Simulation summary

compound	case	functional	remark	lattice thermal conductivity κL at 300 K including only the force-constant perturbation of the defect [W/(m K)]
β-silicon nitride	Be-for-Si substitution, charge -2, no free-carrier scattering, 1e20 defects/cm³, averaged over directions	r2SCAN + T-matrix and Boltzmann transport	this method missed its lab check on dopants that give free carriers; the defect's scattering is probably a little low; the change in the bonds probably reaches beyond the atoms calculated; this method makes the pure crystal's conductivity far too high	144